{"compound": "neutral Lu atom interacting with a neutral Ta atom in vacuum", "system": "CM-frame energies, classical scattering off the repulsive wall of the lowest electronic state found", "method": "scalar-relativistic PBE0", "remark": "not checked against measurements", "diffusion cross-section Q⁽¹⁾ at E = 100 eV [Å²]": 5.03, "diffusion cross-section Q⁽¹⁾ at E = 300 eV [Å²]": 3.38, "diffusion cross-section Q⁽¹⁾ at E = 1000 eV [Å²]": 2.06, "diffusion cross-section Q⁽¹⁾ at E = 3000 eV [Å²]": 1.23}
{"compound": "ordered Hf₀.₅Zr₀.₅O₂", "space_group": "Pc", "system": "Nᵢ defect, total magnetic moment 1 μB for q = 0 and 0 μB for q = -1", "method": "DD-r²SCAN", "mass-weighted atomic displacement between the relaxed 0 and -1 charge states [amu^½ Å]": 5.30, "maximum displacement of any atom between the q = 0 and q = -1 geometries [Å]": 0.66}
{"compound": "zircon-type ZrSiO₄", "system": "Al_Si–V_O complex, charge +2, spin 1/2, about C1 symmetry, nucleus: Zr with 8 O at 2.10 to 2.28 Å, 2.24 Å from the atom with the most spin", "method": "hybrid DFT (HSE06)", "remark": "the isotropic part is numerically unsure by about 3 MHz; the isotropic part lacks core polarization", "⁹¹Zr isotropic hyperfine coupling constant [MHz]": 9.07}
{"compound": "bare (111)-oriented aluminum surface", "system": "ordered monolayer of the thiol C6HF5S (R-SH → RS* + ½ H2, R = pentafluorophenyl), coverage 3.63 molecules nm⁻², 2 per surface cell", "method": "rev-vdW-DF2", "remark": "not checked against measurements; a thicker slab binds a little more weakly", "reaction energy per molecule relative to the uncoated surface and gas-phase molecules (negative = favorable) [eV]": -1.43, "energy change per unit area on reaction of the gas with the uncoated surface (negative if energy is released) [eV/nm²]": -5.2}
{"compound": "Al₀.₇₅Sc₀.₂₅N in the flat-layer P6_3/mmc-type hexagonal structure (planarity imposed), cation sites 6.25% occupied by Si and 2.08% vacant for charge neutrality", "system": "Al₃₂Sc₁₂Si₃N₄₈ SQS supercell, one configuration, coherent with wurtzite (0001) at -1% biaxial strain", "method": "DFT (LDA)", "remark": "not checked against measurements", "relative energy (wurtzite film = 0) [meV per formula unit]": 307.4}
{"compound": "monoclinic zirconium oxide", "system": "Al_Zr–Fᵢ complex, charge -1, spin 1/2, about C1 symmetry, nucleus: Zr with 7 O at 2.09 to 2.29 Å and 1 F at 2.15 Å, 2.21 Å from the atom with the most spin", "method": "hybrid DFT (HSE06)", "remark": "this charge is never the stable one; the isotropic part is numerically unsure by about 3 MHz; the isotropic part lacks core polarization", "smallest-magnitude principal value of the ⁹¹Zr hyperfine tensor [MHz]": 11.8, "zirconium-91 principal hyperfine coupling (intermediate in magnitude) [MHz]": 12.2, "largest-magnitude principal value of the ⁹¹Zr hyperfine tensor [MHz]": 14.3}
{"compound": "gaseous BeCl2", "system": "name: beryllium dichloride", "method": "G0W0@ωB97X-D3(BJ)//ωB97X-D3(BJ)", "remark": "not checked against measurements", "binding energy of occupied level 2 counted down from the HOMO, degenerate levels counted once [eV]": 13.0, "binding energy of occupied level 3 counted down from the HOMO, degenerate levels counted once [eV]": 14.3, "binding energy of occupied level 4 counted down from the HOMO, degenerate levels counted once [eV]": 14.8, "binding energy of occupied level 5 counted down from the HOMO, degenerate levels counted once [eV]": 25.5}
{"compound": "the reaction Si3H8* → SiH3SiH2SiH2* + H* on Si-terminated tetragonal MoSi2(112) precovered with 5.6 I per nm²", "system": "1.24 nm² cell", "method": "harmonic transition-state theory on rev-vdW-DF2", "remark": "this method missed its lab check on clean surfaces' barriers; the surface itself rearranges; the barrier may be far too high, as the path may not begin at the reactant's lowest pose; the layer rearranges into a higher form than its reference, and a lower one may exist; the search may have missed a lower arrangement of the layer", "log10(k_1/s⁻¹), forward step, T = 200 °C": 0.4, "log10(k_1/s⁻¹), forward step, T = 300 °C": 2.5, "log10(k_1/s⁻¹), forward step, T = 400 °C": 3.9}
{"compound": "wurtzite gallium mononitride", "space_group": "P6₃mc", "system": "Nb_Ga defect, charge +1, spin 1/2, about C1 symmetry, nucleus: Nb with 4 N at 1.98 to 2.05 Å, part of the defect and with the most spin", "method": "r²SCAN on HSE06 geometries", "atomic spin population (Voronoi partitioning) [electrons]": 0.732}
{"compound": "a-GaZnO (Ga:Zn = 1:2)", "system": "Zn atom (bonded to 4 O; 3.44 Å from the defect) at interstitial H (charge -1; as a hydroxyl; nearest metals Ga at 2.3 Å, Zn at 2.4 Å, Ga at 2.6 Å, Ga at 2.7 Å and Zn at 2.8 Å)", "method": "HSE06 on r²SCAN geometries", "remark": "such values missed their lab check; a learned potential made the glass; it may ionize in a larger cell; metals trap two of the electrons, and in HSE06 such forms are almost never as stable as charge +1", "⁶⁷Zn NMR quadrupolar coupling parameter C_Q [MHz]": 18.6}
{"compound": "a-InGaZnO (In:Ga:Zn = 1:3:2)", "system": "Zn atom (bonded to 5 O; 3.46 Å from the defect) at interstitial H (charge -1; as H on metal; nearest metals Ga at 1.6 Å, Zn at 2.3 Å, Zn at 2.4 Å, Ga at 2.7 Å and Zn at 3.1 Å)", "method": "DFT (r2SCAN)", "remark": "such values missed their lab check; a learned potential made the glass; usually not the lowest form at this charge", "⁶⁷Zn NMR quadrupolar coupling parameter C_Q [MHz]": -18.7, "EFG tensor asymmetry": 0.87}
{"compound": "Zr on Si's site near the interface of orthorhombic Hf0.5Zr0.5O2(100) on amorphous SiO2", "system": "1.1 Å into the amorphous SiO2 from interface 1, at a site bonded to 4 O", "method": "hybrid DFT (HSE06)", "remark": "one site in one model; a metastable level; involves a charge at which the stack's own anions bond to each other; this method missed its lab check; includes rebonding", "unrelaxed +2 → +1 transition level above the valence band of orthorhombic Hf₀.₅Zr₀.₅O₂ [eV]": 5.42, "energy gained by relaxing the defect in charge state +1 from the geometry of charge state +2 [eV]": 3.55, "ΔQ between the relaxed geometries of charge states +2 and +1 [amu^½ Å]": 5.2}